At the HSE06-D3(BJ)//r²SCAN+rVV10 level, bis(acetylacetonato)dioxomolybdenum adsorbed on a full inhibitor layer of bis(dimethylamino)dimethylsilane (bound by SiMe2(NMe2)2 + H* → SiC4H12N* + C2H7N; 1.8 per nm²) on amorphous Al₂O₃ surface with an OH density of 7.2 nm⁻² (surface cell area 1.11 nm²) (remark: not checked against measurements; crowded by its periodic images; one patch of a glass that a learned potential made; the slab has a lower form) shows a molecular ΔE_ads (negative for binding) of -0.89 eV.

At the r²SCAN+rVV10 level, bis(ethylcyclopentadienyl)ruthenium adsorbed on a full inhibitor layer of phenol (bound by phenol + OH* → C6H5O* + H2O; 4.1 per nm²) on amorphous SiO₂ surface with an OH density of 4.1 nm⁻² (surface cell area 1.45 nm²) (remark: not checked against measurements; one patch of a glass that a learned potential made; the slab has a lower form) shows a molecular ΔE_ads (negative for binding) of -0.91 eV.

According to HSE06-D3(BJ)//r²SCAN+rVV10, MoCl5 adsorbed on a full inhibitor layer of trimethoxy(propyl)silane (bound by Si(nPr)(OMe)3 + H* → SiC5H13O2* + CH4O; 1.6 per nm²) on amorphous Ta2O5 with 4.7 OH per nm² (1.27 nm² cell) (remark: not checked against measurements; one patch of a glass that a learned potential made; the slab has a lower form) has a molecular ΔE_ads (negative for binding) of -1.30 eV.

At the HSE06-D3(BJ)//r²SCAN+rVV10 level, H2 adsorbed on Ru(dmbd)(CO)₂* on a-HfO₂ (6.7 OH per nm²), formed via Ru(dmbd)(CO)₃ → Ru(dmbd)(CO)₂* + CO (surface cell area 1.19 nm²) (remark: not checked against measurements; one patch of a glass that a learned potential made; the precursor's own reaction is doubtful) shows a molecular ΔE_ads (negative for binding) of -0.13 eV.

According to r²SCAN+rVV10, tricarbonyl(trimethylenemethane)ruthenium adsorbed on a full inhibitor layer of (dimethylamino)dimethyl(octyl)silane (bound by SiMe2(nOct)(NMe2) → SiC12H28N* + ½ H2; 1.3 per nm²) on clean (111) surface of copper (surface cell area 1.48 nm²) (remark: not checked against measurements) has a molecular ΔE_ads (negative for binding) of -0.59 eV.

At the optB88-vdW//r²SCAN+rVV10 level, tris(acetylacetonato)ruthenium adsorbed on bare W(110) (1.48 nm² cell) (remark: not checked against measurements; crowded by its periodic images; the adsorbed molecule has a nearly broken bond) shows a molecular ΔE_ads (negative for binding) of -6.59 eV.

At the rev-vdW-DF2//r²SCAN+rVV10 level, Mo(CO)6 adsorbed on a full inhibitor layer of butanal (bound by butanal → C4H7O* + ½ H2; 5.6 per nm²), less one molecule per cell, on clean TiN(100) (surface cell area 1.78 nm²) (remark: not checked against measurements) shows a molecular ΔE_ads (negative for binding) of -0.34 eV.

According to optB88-vdW//r²SCAN+rVV10, MoF6 adsorbed on hydrogen-passivated Si₀.₅Ge₀.₅(100)-(2×1) surface with a single H on every dimer atom (surface cell area 1.22 nm²) (remark: not checked against measurements; an electron probably moves on adsorption; one random arrangement of the alloy) has a molecular ΔE_ads (negative for binding) of -0.76 eV.

According to rev-vdW-DF2//r²SCAN+rVV10, RuO4 adsorbed on Ru(0001) slab carrying a complete H adlayer in the fcc hollows (surface cell area 1.01 nm²) (remark: not checked against measurements; a lower, reacted state exists; includes a rearrangement of the surface) has a molecular ΔE_ads (negative for binding) of -0.68 eV.

At the optB88-vdW//r²SCAN+rVV10 level, tetrakis(ethylmethylamido)hafnium adsorbed on clean WC(0001) (W-terminated) (surface cell area 0.88 nm²) (remark: not checked against measurements; a lower, reacted state exists; crowded by its periodic images) shows a molecular ΔE_ads (negative for binding) of -3.62 eV.

At the rev-vdW-DF2//r²SCAN+rVV10 level, H2O adsorbed on a full inhibitor layer of butanethiol (bound by BuSH → C4H9S* + H*; 5.1 per nm²) on clean TiSi₂(001) with the C54 structure (surface cell area 1.57 nm²) (remark: r2SCAN+rVV10 missed its lab check on layers' densities and losses; the slab has a lower form) shows a molecular ΔE_ads (negative for binding) of -0.17 eV.

According to r²SCAN+rVV10, (1-ethyl-1,4-cyclohexadiene)(ethylbenzene)ruthenium adsorbed on amorphous InGaZnO₄ surface with an OH density of 6.9 nm⁻² (surface cell area 1.16 nm²) (remark: not checked against measurements; crowded by its periodic images; one patch of a glass that a learned potential made; the slab has a lower form) has a molecular ΔE_ads (negative for binding) of -1.26 eV.

At the RPBE//r²SCAN+rVV10 level, 3-hexyne adsorbed on disordered RuO2 layer on Ru(0001), with 3.8 OH per nm² (a model of ruthenium's native oxide) (1.57 nm² cell) (remark: not checked against measurements; its electronic state is in doubt; one patch of a glass that a learned potential made) shows a molecular ΔE_ads (negative for binding) of 0.68 eV.

According to RPBE//r²SCAN+rVV10, MoOCl4 adsorbed on clean NiAl(110) (surface cell area 0.92 nm²) (remark: not checked against measurements) has a molecular ΔE_ads (negative for binding) of -1.18 eV.

At the rev-vdW-DF2//r²SCAN+rVV10 level, tetrakis(dimethylamido)hafnium adsorbed on a full inhibitor layer of acetic acid (bound by AcOH + OH* → C2H3O2* + H2O; 4.5 per nm²) on hydroxylated monoclinic ZrO₂(1̄11) with 4.5 bridging OH nm⁻² (surface cell area 1.33 nm²) (remark: not checked against measurements) shows a molecular ΔE_ads (negative for binding) of -0.64 eV.

At the RPBE//r²SCAN+rVV10 level, (1,3-cyclohexadiene)(p-cymene)ruthenium adsorbed on clean (110) surface of molybdenum (surface cell area 1.12 nm²) (remark: not checked against measurements; crowded by its periodic images; the adsorbed molecule has a nearly broken bond) shows a molecular ΔE_ads (negative for binding) of -1.30 eV.

At the r²SCAN+rVV10 level, MoCl5 adsorbed on a full inhibitor layer of 3-hexyne (bound by hexyne → C6H9* + ½ H2; 3.2 per nm²), less one molecule per cell, on clean c-TaN(100), distorted (surface cell area 1.54 nm²) (remark: not checked against measurements; its electronic state is in doubt; the ideal slab's distortion is peculiar to this cell) shows a molecular ΔE_ads (negative for binding) of -6.54 eV.

At the optB88-vdW//r²SCAN+rVV10 level, HfCl4 adsorbed on a full inhibitor layer of phenol (bound by phenol → C6H5O* + H*; 1.7 per nm²) on amorphous Si3N4 with 4.3 NH2 and 4.3 NH per nm² (1.16 nm² cell) (remark: not checked against measurements; one patch of a glass that a learned potential made; the slab has a lower form) shows a molecular ΔE_ads (negative for binding) of -1.95 eV.

At the HSE06-D3(BJ)//r²SCAN+rVV10 level, tetrakis(dimethylamido)hafnium adsorbed on a full inhibitor layer of 3-hexyne (bound by hexyne + H* → C6H11*; 2.7 per nm²), less one molecule per cell, on native oxide of molybdenum, modeled as amorphous MoO₃ with 4.1 OH per nm² (surface cell area 1.46 nm²) (remark: not checked against measurements; one patch of a glass that a learned potential made) shows a molecular ΔE_ads (negative for binding) of -0.91 eV.

According to ωB97M-V//r²SCAN+rVV10, tricarbonyl(trimethylenemethane)ruthenium adsorbed on a full inhibitor layer of butanethiol (bound by BuSH + OH* → C4H9S* + H2O; 5.8 per nm²), less one molecule per cell, on (0001) facet of hexagonal La₂O₃ bearing 10.0 hydroxyl (OH) groups per square nanometer (surface cell area 1.20 nm²) (remark: not checked against measurements; the slab has a lower form; the surface has many forms, and lower ones may exist) has a molecular ΔE_ads (negative for binding) of -0.69 eV.

At the optB88-vdW//r²SCAN+rVV10 level, H2 adsorbed on Si(100)-(2×1), with one H on each dimer atom, carrying the product of Mo(cht)(CO)3 → Mo(cht)(CO)2* + CO (surface cell area 1.18 nm²) (remark: not checked against measurements) shows a molecular ΔE_ads (negative for binding) of -0.08 eV.

At the rev-vdW-DF2//r²SCAN+rVV10 level, tricarbonyl(trimethylenemethane)ruthenium adsorbed on a full inhibitor layer of aniline (bound by aniline → aniline*; 1.3 per nm²), less one molecule per cell, on clean (111) surface of iridium (surface cell area 1.59 nm²) (remark: not checked against measurements) shows a molecular ΔE_ads (negative for binding) of -2.78 eV.

According to HSE06-D3(BJ)//r²SCAN+rVV10, tetrakis(dimethylamido)hafnium adsorbed on a full inhibitor layer of (dimethylamino)trimethylsilane (bound by SiMe3(NMe2) + H* → SiC3H9* + C2H7N; 2.5 per nm²) on amorphous Si₂N₂O surface model with NH₂, OH and NH groups at respective areal densities of 1.7, 3.4 and 3.4 nm⁻² (surface cell area 1.18 nm²) (remark: not checked against measurements; one patch of a glass that a learned potential made; the slab has a lower form) has a molecular ΔE_ads (negative for binding) of -0.71 eV.

At the rev-vdW-DF2//r²SCAN+rVV10 level, H2O adsorbed on a full inhibitor layer of 3-hexyne (bound by hexyne → C6H9* + ½ H2; 3.0 per nm²) on clean (111) surface of platinum (surface cell area 1.67 nm²) (remark: r2SCAN+rVV10 missed its lab check on layers' densities and losses) shows a molecular ΔE_ads (negative for binding) of -0.23 eV.

At the r²SCAN+rVV10 level, tricarbonyl(trimethylenemethane)ruthenium adsorbed on hydroxylated wurtzite ZnO(0001) (5.6 bridging OH/nm²) (surface cell area 1.08 nm²) (remark: not checked against measurements; a lower, reacted state exists; includes a rearrangement of the surface; the polar slab has an unscreened field) shows a molecular ΔE_ads (negative for binding) of -0.69 eV.

According to optB88-vdW//r²SCAN+rVV10, H2 adsorbed on amorphous WO3 with 4.1 OH per nm² (a model of tungsten's native oxide), carrying the product of MoF6 → MoF5* + F* (surface cell area 1.46 nm²) (remark: not checked against measurements; one patch of a glass that a learned potential made; the precursor's own reaction is doubtful) has a molecular ΔE_ads (negative for binding) of -0.14 eV.

At the optB88-vdW//r²SCAN+rVV10 level, MoCl5 adsorbed on a full inhibitor layer of butylphosphonic acid (bound by BuPO3H2 → PC4H10O3* + H*; 2.8 per nm²) on wurtzite CoO(0001) with 5.7 bridging OH per nm² (a model of cobalt's native oxide) (1.40 nm² cell) (remark: not checked against measurements; this method nearly closes the oxide's gap) shows a molecular ΔE_ads (negative for binding) of -2.00 eV.